First-principles data

Compound	Case	Functional	Remark	Reaction enthalpy ΔH at T = 298 K [eV]
the reaction RuOF4(g) + 3 HCOOH(g) → Ru(s) + 3 CO2(g) + H2O(g) + 4 HF(g)	-	ωB97M(2) with measured sublimation enthalpies	the same calculation in ωB97M-V missed its lab check	-6.15
the reaction MoCl4(g) + 2/3 B2H6(g) → Mo(s) + 4/3 BCl3(g) + 2 H2(g)	-	CCSD(T) with measured sublimation enthalpies	-	-2.54
reaction Rh(MeCp)(chd)(g) + 1/4 CH3CH2OH(g) → Rh(s) + C6H6(g) + 1/4 CH2CO(g) + 3 C2H2(g) + 2 H2(g)	chd: 1,3-cyclohexadiene	CCSD(T) with measured sublimation enthalpies	-	6.46